Compound & Space group & Method & Formation enthalpy [eV atom⁻¹] \\
\hline
TlAg2AlS4 & I-4 & r2SCAN+rVV10 & -0.55 \\
Sc$_2$Au$_2$InSn & No. 115 & r²SCAN & -0.78 \\
RhTiCl$_7$ & No. 48 & r2SCAN+U & -1.27 \\
Ti5Ta2Re3Ni2Cu6 & P4/mmm & r²SCAN & -0.33 \\
BaInI$_3$ & No. 14 & r²SCAN & -1.44 \\
ErAgSn & P63mc & r²SCAN & -0.64 \\
Sr$_5$Ge$_2$Te$_2$ & No. 64 & r2SCAN+rVV10 & -1.32 \\
Zr$_{18}$O$_4$N$_{17}$ & No. 12 & r²SCAN & -2.13 \\
Cd$_2$Zn$_2$PSe$_2$Br & No. 1 & r2SCAN+rVV10 & -0.63 \\
GeNb3S6 & P63/mcm & r2SCAN+rVV10 & -1.14 \\
Sc$_7$C$_2$O$_6$ & No. 166 & r²SCAN & -2.79 \\
Rb$_3$MgScHfO$_6$ & No. 188 & r2SCAN+rVV10 & -2.83 \\